TiN (Fm-3m), freestanding 1.2-nm-thick (110)-oriented thin film, 8 atomic layers, 300 K, current along [001] by DFT (r2SCAN) (remark: not checked against measurements) → ballistic-limit G/W (chemical potential shift Δμ = -0.2 eV) 13.7 G₀/nm, ballistic-limit G/W (chemical potential shift Δμ = -0.1 eV) 14.8 G₀/nm, ballistic-limit G/W (chemical potential shift Δμ = +0.1 eV) 16.0 G₀/nm, ballistic-limit G/W (chemical potential shift Δμ = +0.2 eV) 16.7 G₀/nm
Al3Ti (I4/mmm), free-standing 1.93 nm thick (001) film, D022 structure, 9 atomic layers, both faces Al-terminated, 300 K, current along [010] by RPBE on rescaled r²SCAN geometries (remark: not checked against measurements) → ballistic-limit G/W (chemical potential shift Δμ = -0.2 eV) 10.2 G₀/nm, ballistic-limit G/W (chemical potential shift Δμ = -0.1 eV) 9.35 G₀/nm, ballistic-limit G/W (chemical potential shift Δμ = +0.1 eV) 9.42 G₀/nm, ballistic-limit G/W (chemical potential shift Δμ = +0.2 eV) 9.99 G₀/nm